Simulation summary

α-quartz O2Si, Cu(i), charge 0, spin 1/2, about C2 symmetry, nucleus: O with 2 Si at 1.60 to 1.64 Å, 3.56 Å from the atom with the most spin, mean of 2 alike by r²SCAN on HSE06 geometries (remark: this charge is never the stable one; in a test radical the isotropic part was over 25% off the all-electron value) => isotropic ¹⁷O hyperfine coupling a -9.60 MHz, axial ¹⁷O hyperfine coupling b (A∥ = a + 2b) -1.70 MHz
ordered Hf0.5Zr0.5O2 (space group Pc), Va(Zr)-Va(O) complex, polar orthorhombic phase, Hf and Zr in alternate (001) planes, charge -3, spin 1/2, on the O site with 1 Hf and 2 Zr at a mean 2.11 Å, about C1 symmetry, nucleus: O with 2 Zr at 2.09 to 2.27 Å and 2 Hf at 2.12 to 2.25 Å, 2.09 Å from the atom with the most spin by r²SCAN on HSE06 geometries (remark: in a test radical the isotropic part was over 25% off the all-electron value) => isotropic ¹⁷O hyperfine coupling a -15.7 MHz, axial ¹⁷O hyperfine coupling b (A∥ = a + 2b) -2.15 MHz
monoclinic HfO2 (space group P2_1/c), N(i), charge 0, spin 1/2, about C1 symmetry, nucleus: O with 3 Hf at 2.04 to 2.11 Å, 3.18 Å from the atom with the most spin by PBEsol on HSE06 geometries => isotropic ¹⁷O hyperfine coupling a -2.53 MHz, axial ¹⁷O hyperfine coupling b (A∥ = a + 2b) -1.47 MHz, net spin on the atom (in its Voronoi cell) 0.008 electrons
sapphire (Al2O3), Va(Al), charge +1, spin 1, about C1 symmetry, nucleus: O with 1 O at 1.48 Å and 2 Al at 1.99 to 2.10 Å, 2.7 Å from the atom with the most spin by HSE06 hybrid DFT (remark: the state is in doubt) => isotropic ¹⁷O hyperfine coupling a -4.30 MHz, axial ¹⁷O hyperfine coupling b (A∥ = a + 2b) -3.11 MHz, quadrupole coupling eQVzz/h of ¹⁷O -20.8 MHz, field-gradient asymmetry η 0.22, net spin on the atom (in its Voronoi cell) 0.033 electrons, net s spin on the atom (in its PAW sphere) 0.001 electrons
wurtzite OZn (space group P6_3mc), Va(Zn), charge 0, spin 1, about Cs symmetry, nucleus: O with 3 Zn at 2.00 to 2.01 Å, with the most spin, mean of 2 alike by DD-PBE0 on HSE06 geometries => isotropic ¹⁷O hyperfine coupling a -25.9 MHz, axial ¹⁷O hyperfine coupling b (A∥ = a + 2b) -61.1 MHz, quadrupole coupling eQVzz/h of ¹⁷O -12.7 MHz, net spin on the atom (in its Voronoi cell) 0.831 electrons
GaInO4Zn (space group P2/m), N(O)-Ga(Zn) complex, Ga and Zn ordered in rows, charge +1, spin 1/2, on the O site with 2 Ga and 2 Zn at a mean 2.03 Å, about Cs symmetry, nucleus: O with 2 Ga at 1.91 Å and 1 Zn at 2.02 Å, 2.88 Å from the atom with the most spin by HSE06 hybrid DFT => isotropic ¹⁷O hyperfine coupling a -9.94 MHz, axial ¹⁷O hyperfine coupling b (A∥ = a + 2b) -3.71 MHz, quadrupole coupling eQVzz/h of ¹⁷O 4.23 MHz, field-gradient asymmetry η 0.50, net spin on the atom (in its Voronoi cell) 0.019 electrons, net s spin on the atom (in its PAW sphere) 0.001 electrons
monoclinic ZrO2 (space group P21/c), Si on Zr's site, charge -1, spin 1/2, about C1 symmetry, nucleus: O with 1 Si at 1.66 Å and 2 Zr at 2.13 to 2.22 Å, 1.66 Å from the atom with the most spin by HSE06 hybrid DFT => isotropic ¹⁷O hyperfine coupling a -63.1 MHz, axial ¹⁷O hyperfine coupling b (A∥ = a + 2b) -8.58 MHz, quadrupole coupling eQVzz/h of ¹⁷O -3.29 MHz, field-gradient asymmetry η 0.51, net spin on the atom (in its Voronoi cell) 0.053 electrons, net s spin on the atom (in its PAW sphere) 0.007 electrons
zircon-type HfO4Si, H(i)-Va(O) complex, charge 0, spin 1/2, about Cs symmetry, nucleus: O with 1 Si at 1.62 Å and 2 Hf at 2.10 to 2.24 Å, 4.41 Å from the atom with the most spin, mean of 2 alike by HSE06 hybrid DFT (remark: this charge is never the stable one) => isotropic ¹⁷O hyperfine coupling a -22.1 MHz, axial ¹⁷O hyperfine coupling b (A∥ = a + 2b) -2.50 MHz, quadrupole coupling eQVzz/h of ¹⁷O 2.62 MHz, field-gradient asymmetry η 0.83, net spin on the atom (in its Voronoi cell) 0.017 electrons, net s spin on the atom (in its PAW sphere) 0.002 electrons